Calculated properties

* an antiparallel bilayer of GaSe-type InTe in AbbA BaaB stacking, sites lettered from the bottom, anions in capitals: rev-vdW-DF2 (remark: not checked against measurements) interlayer shear frequency ω$_{S}$ in the rigid-layer model 11.0 1/cm, out-of-plane rigid-layer mode frequency 20.8 1/cm